Calculated properties

r2SCAN+D3(BJ) predicts that Sc₃CuGa₅ (space group P6̄2m, No. 189) has a V/N of 16.7 Å^3/atom. PBEsol gives Ti₃Mo₃PdAl (space group R3, No. 146) a V/N of 15.3 Å^3/atom. HSE06 predicts that ordered Cd₀.₅Hg₀.₂₅Zn₀.₂₅Te (space group Pm, No. 6) has a V/N of 33.7 Å^3/atom. LDA gives MgZn2S3 (space group P63mc) a V/N of 19.9 Å^3/atom. PET-OMAD-S (machine-learned potential) gives BaLaTeS (space group C2/m, No. 12) a V/N of 31.6 Å^3/atom. HSE06 predicts that ordered Mg₀.₄Cd₀.₆Se₀.₂Te₀.₈ (space group R3m, No. 160) has a V/N of 33.3 Å^3/atom. HSEsol gives Ga3NPSb (space group P3m1) (at 8 GPa) a V/N of 17.8 Å^3/atom. r2SCAN gives ScIrRhGa (space group I-4m2) a V/N of 14.9 Å^3/atom. HISS gives Y₂In₂BN₅ (space group R3̄m, No. 166) a V/N of 11.6 Å^3/atom. r2SCAN+D3(BJ) gives LiY₄Zn₂Al (space group R3̄m, No. 166) a V/N of 23.1 Å^3/atom. optB88-vdW gives ordered TiPtNiIn₀.₅Al₀.₅ (space group P4̄m2, No. 115) a V/N of 15.0 Å^3/atom. r2SCAN predicts that Cu₂GeS₃ (space group Imm2, No. 44) (-1.5% uniaxial deformation along [010]) has a V/N of 18.2 Å^3/atom.